First-principles data

crystal, symmetry, theory, density of states within about 0.2 eV of the Fermi level [states/eV per atom], mean Fermi velocity [10⁵ m/s]
cubic GaAl, #221, DFT-LDA, 0.403, 15.84